formula, symmetry, functional, remark, energy of mixing from LaNb2Ru3 and LaTa2Ru3 in the P4/mmm structure [meV/atom]
intermetallic LaTaNbRu₃, I4/mmm, r²SCAN+SOC, doubtful: the cell and its end members may not have kept one structure, 0.946